Computed values

Within r2SCAN, NaInO2 (R-3m) is found to have a total magnetic moment per atom of 0.00 μ_B/atom.
CsAs3O4Cl2 (C2) was studied in r²SCANh, where its total magnetic moment per atom equals 0.00 μ_B/atom.
MnPtBi (F-43m) was studied in PBE, where its total magnetic moment per atom equals 1.38 μ_B/atom.
SrV3S6 (C2/m) was studied in r2SCAN, where its total magnetic moment per atom equals 0.50 μ_B/atom.
Within r²SCAN+rVV10, LiPdAuZn (I4/mmm) is found to have a total magnetic moment per atom of 0.00 μ_B/atom.
Ca3As2 (P-3m1) was studied in r2SCAN, where its total magnetic moment per atom equals 0.00 μ_B/atom.
Within r2SCAN, La2Y3Sb3As (P6_3/mcm) is found to have a total magnetic moment per atom of 0.00 μ_B/atom.
CuCr2Te4 (Fd-3m) was studied in PBE, where its total magnetic moment per atom equals 0.78 μ_B/atom. Experiment gives it a saturation moment per atom of 0.704 μB (normal spinel).
Within PBE+U, CoFeAlO4 (Imma) is found to have a total magnetic moment per atom of 0.00 μ_B/atom. When CoFeAlO4 (spinel, Fd-3m) is measured, the saturation moment per atom is 0.133 μB (0 K).
Within r²SCAN+U+rVV10, CrMoCl6 (Fdd2) is found to have a total magnetic moment per atom of 0.75 μ_B/atom.
Within PBE, Na2Be5As4 (Cm) is found to have a total magnetic moment per atom of 0.00 μ_B/atom.
PtIrO4 (P2/m) was studied in r2SCAN, where its total magnetic moment per atom equals 0.00 μ_B/atom.
Within r2SCAN, La2Ni17 (R-3m) is found to have a total magnetic moment per atom of 0.46 μ_B/atom.
Within PBE, CrB-type ScGa is found to have a total magnetic moment per atom of 0.00 μ_B/atom.
Within PBE, Cs2LiAl3F12 (R-3m) is found to have a total magnetic moment per atom of 0.00 μ_B/atom.
Ba5Al12 (Immm) was studied in PBE, where its total magnetic moment per atom equals 0.00 μ_B/atom.
Within r2SCAN, NiMn2Cr2O8 (P1) (remark: the magnetic order is undecided) is found to have a total magnetic moment per atom of 0.15 μ_B/atom.
WReB (Fddd) was studied in r2SCAN, where its total magnetic moment per atom equals 0.00 μ_B/atom.
Within r2SCAN, Li3Sc3Ni2Sn3 (Imm2) is found to have a total magnetic moment per atom of 0.00 μ_B/atom.
Within r²SCAN+U, Yb2VO4 (P4_2/ncm) is found to have a total magnetic moment per atom of 0.14 μ_B/atom.
Within r2SCAN, FeCr2Se4 (Fd-3m) is found to have a total magnetic moment per atom of 0.29 μ_B/atom.
Within r²SCAN+U, Mn3O2F2 (C2) is found to have a total magnetic moment per atom of 0.00 μ_B/atom.
RbAgCl2 (Pa-3) was studied in r2SCAN, where its total magnetic moment per atom equals 0.00 μ_B/atom.
Ba2CuCrO6 (P2) was studied in r²SCAN+U, where its total magnetic moment per atom equals 0.00 μ_B/atom.